Calculated properties

[PBEsol] clean Si(001)-2×1, band of the Si-H stretch of SiH2 bonded to Ge and Si (one mode per cell) at the reacting site after the step Si2H6(g) → Si2H5* + H* (at the two atoms of one dimer (bare Si and bare Ge)), 2.4 nm² cell (remark: not checked against measurements; the product may have lower forms; rough, from few k-points): sum of the two in-plane components of the infrared intensity per cell = 63 km/mol
[PBEsol] H-terminated Ge(111) (one H per surface Ge atom), band of the Ge-H stretch of GeH bonded to three Ge (one mode per cell) at the reacting site before the step Ge-H* + HfCl4 → Ge-HfCl3* + HCl, cell area 1.2 nm² (remark: not checked against measurements): absolute IR intensity A per cell (E-field perpendicular to the surface) = 21 km/mol
[rev-vdW-DF2] (0001) surface of β-Si3N4 bearing 6.0 NH2 and 6.0 NH per square nanometer, band of the symmetric Si-C stretch of CH3 bonded to Si (mixed with the Si-N stretch of N bonded to two C and Si; one mode per cell) at the reacting site after the step N-H* + SiMe2(NMe2)2 → N-SiMe2(NMe2)* + HNMe2, cell area 1.5 nm² (remark: not checked against measurements; the product may have lower forms): absolute IR intensity A per cell (E-field perpendicular to the surface) = 1.2 km/mol
[rev-vdW-DF2] (101) surface of α-cristobalite SiO2 with 4.9 Q³ silanols/nm², band of the O-H stretch of OH bonded to Hf and Si (one mode per cell) at the reacting site after the step O-HfCl3* + H2O → O-HfCl2(OH)* + HCl (earlier: HfCl4 binds at O-H and loses Cl as HCl), cell area 1.6 nm² (remark: not checked against measurements; the product may have lower forms): absolute IR intensity A per cell (E-field perpendicular to the surface) = 6.3 km/mol